First-principles data

AFQMC on the volume (with the RPA's size correction) gives AlGeO3 in P-31m, no. 162 a B_0 (AFQMC) of 154.8 GPa, a V_0 (AFQMC) of 11.67 Å^3/atom and an AFQMC volume correction of 0.2 %.
AFQMC on the volume (with the RPA's size correction) gives AlAgGeSe4 in I-4, no. 82 a B_0 (AFQMC) of 39.9 GPa, a V_0 (AFQMC) of 24.66 Å^3/atom and an AFQMC volume correction of -3.1 %.
AFQMC on the volume (with the RPA's size correction) gives stannite Cu2ZnSiTe4 in I-42m a B_0 (AFQMC) of 57.7 GPa, a V_0 (AFQMC) of 26.44 Å^3/atom and an AFQMC volume correction of -0.5 %.
AFQMC on the volume (with the RPA's size correction) predicts that ordered In1.5Al0.5F3 in Immm, no. 71 has a B_0 (AFQMC) of 29.3 GPa, a V_0 (AFQMC) of 17.57 Å^3/atom and an AFQMC volume correction of -1.3 %.